First-principles data

Formula; Symmetry; System; Method; Remark; Surface energy per unit area [J m⁻²]
monoclinic Ta₂VO₆; C2/m, monoclinic; (0 1 0) surface plane, d_slab = 7.4 Å; LDA; doubtful: it includes the strain energy of another functional's geometry; 1.13
Sn2Se3; R-3c; (10-11) surface, 5.8 Å film; r²SCAN; doubtful: it includes the strain energy of another functional's geometry; 0.18
tetragonal PdZrAs₂; P4/nmm, tetragonal; (1 0 0) surface plane, d_slab = 3.9 Å; optB88-vdW; doubtful: it includes the strain energy of another functional's geometry; 1.11
tetragonal SrPdAgAs₂; P4/nmm, tetragonal; (1 0 0) surface plane, d_slab = 4.4 Å; r2SCAN+D3(BJ)-ATM; -; 0.92
monoclinic BaN₃Cl; P2₁/m, monoclinic; (0 1 0) surface plane, d_slab = 6.7 Å; BEEF-vdW; doubtful: it includes the strain energy of another functional's geometry; 0.38
orthorhombic AgGaS₂; -; (0 1 0) surface plane, d_slab = 11.9 Å; GGA-PBEsol; -; 0.39
rhombohedral In₃AlP₄; R-3m, rhombohedral; (11-20) surface plane, d_slab = 5.7 Å; r2SCAN+D4; -; 0.99
monoclinic Pt₅Al; C2/m, monoclinic; (1 0 0) surface plane, d_slab = 22.9 Å; HSE06; doubtful: it includes the strain energy of another functional's geometry; 1.64
orthorhombic Sr₂In₃; Fdd2, orthorhombic; (1 0 0) surface plane, d_slab = 8.5 Å; GGA-PBEsol; -; 0.68
cubic ThSe; Pm-3m, cubic; (1 1 0) surface plane, d_slab = 15.3 Å; HSE06; doubtful: it includes the strain energy of another functional's geometry; 1.13
orthorhombic CdS; Pmmn, orthorhombic; (0 1 0) surface plane, d_slab = 12.7 Å; GGA-PBEsol; -; 0.28
trigonal VHfNbC₃; P3m1, trigonal; (11-20) surface plane, d_slab = 7.8 Å; HSE06; doubtful: it includes the strain energy of another functional's geometry; 3.33